Computed values

Q: What does r2SCAN give for WIr2B6 in Cmcm?
A: The 58.4 nm reflectivity calculated with time-dependent DFT is 43.8 %, the 30.4 nm reflectivity calculated with time-dependent DFT is 1.18 %, the attenuation length at a wavelength of 58.4 nm from time-dependent DFT is 5.6 nm and the attenuation length at a wavelength of 30.4 nm from time-dependent DFT is 19.7 nm.

Q: What does r2SCAN give for MoTc<sub>2</sub>C<sub>2</sub> in P6<sub>3</sub>/mmc?
A: The 58.4 nm reflectivity calculated with time-dependent DFT is 35.0 %, the 30.4 nm reflectivity calculated with time-dependent DFT is 0.62 %, the attenuation length at a wavelength of 58.4 nm from time-dependent DFT is 4.6 nm and the attenuation length at a wavelength of 30.4 nm from time-dependent DFT is 15.9 nm.